DFT results

Q: What does DFT (r2SCAN) give for the (110) facet of HfNi₄P₂ (hafnium nickel phosphide) (#136) (2 Ni termination above 2 Ni and P)?
A: The work function is 4.41 eV.

Task: estimate the r²SCAN with HSE06 band edges result for a Zr self-interstitial in N2 O3 Zr3 (#8) (remark: further charges may be stable).
Answer: free-to-bound emission linewidth at 300 K (hole capture in charge state +3) 0.53 eV